Formula  Space group  Functional  Remark  Conduction-band effective mass [m0]
Rb₂NbSeBr₄Cl  I4mm, #107  r²SCAN  doubtful  1.48
Ga₃Al₃P₄As₂  Pmm2, #25  AM05  doubtful  0.35
Mg2HgZnTe4  I-42m  GGA-PBEsol  -  0.10
ordered Zn₀.₂₅Cd₀.₇₅S₀.₂₅Te₀.₇₅  R3m, #160  HSE  -  0.13
Rb₂BiIO₆  Fm3̄m, #225  r²SCAN  -  0.31
InGaAlN₃  P3m1, #156  r²SCAN  -  0.16
KSbSe₂  R3̄m, #166  LDA  -  0.16
CaCdOSe  P63mc  r²SCAN  -  0.23
ZnAg₂TiS₄  I4̄, #82  GGA-PBEsol  -  0.78
KSeO₂Br  P2₁/m, #11  MGGAC  doubtful  0.54
KIn₃F₄  Pm, #6  MS0  -  0.53
ordered Mg₀.₅Zn₀.₅SiAs₂  Pc, #7  GGA-PBEsol  doubtful  0.13